We ran HSE06 hybrid DFT on the (10-11) facet of rhombohedral Ni-Au-In compound Ni2AuIn4 (space group R-3m) (10.7-Å-thick slab) and found that its computed bandgap is 0.00 eV.
We ran HISS on the (110) surface of K3NbSe2Te2 (space group Fmm2) (20.2 Å film) and found that its computed bandgap is 2.33 eV.
When the (100) facet of tetragonal La-Pd-Ag-Sn compound LaPdAgSn2 (space group P4/nmm) (9.1-Å-thick slab) is calculated with HSE06 hybrid DFT, the computed bandgap is 0.00 eV.
When the (11-20) facet of trigonal Al2GaBP4 (space group P3m1) (5.5-Å-thick slab) is calculated with DFT (PBEsol), the computed bandgap is 0.19 eV.